Calculated properties

| crystal | case | functional | remark | result |
|---|---|---|---|---|
| silyl-transfer reaction Zn(C<sub>2</sub>H<sub>5</sub>)<sub>2</sub> + SiHCl<sub>3</sub> → Zn(SiCl<sub>3</sub>)(C<sub>2</sub>H<sub>5</sub>) + C<sub>2</sub>H<sub>6</sub> in the gas phase | - | PW6B95-D3(BJ)//ωB97X-D3(BJ) | not checked against measurements | activation enthalpy at 298 K (from separated reactants, singlet path) 130.3 kJ/mol |
| an isolated pair of neutral C and Cd atoms | lowest electronic state found, spin-unrestricted | scalar-relativistic r2SCAN | spin-contaminated, so the true ground state's may differ | net number of unpaired spins (2 Å apart) 2 |
| amorphous Si<sub>3</sub>N<sub>4</sub> with surface densities of 4.3 NH<sub>2</sub> and 4.3 NH per nm² | reaction [C5H7O2]* + Ru(cymene)(chd) → [C5H7O2]Ru(cymene)* + chd (Ru(cymene)(chd) = (1,3-cyclohexadiene)(p-cymene)ruthenium) at a full inhibitor layer of acetylacetone (enol) (bound by Hacac + NH2* → C5H7O2* + NH3; 3.4 per nm²), less one molecule per cell,, 1.16 nm² surface unit cell, gas-phase pressure of 10 Pa | transition-state theory on HSE06-D3(BJ)//r2SCAN+rVV10 | not checked against measurements; from a constrained structure, not a true saddle; its edge-sharing tetrahedra may be unusually reactive; one patch of a glass that a learned potential made; the products lie above the transition state; the slab has a lower form; with estimated vibrations | log10 of the reaction probability per collision (250 °C) -26.0 |
| Pt in place of one Rh atom in the top plane of the Rh(110) surface | - | r2SCAN+rVV10 on rescaled rev-vdW-DF2 geometries | the same calculation in rev-vdW-DF2 missed its lab check on pure metals; run without spin, though it may be magnetic | substitution energy (Pt taken from solid Pt, Rh returned to solid Rh) -0.39 eV; segregation energy (from the like site 5.2 Å deep, negative if this site is favored) -0.33 eV |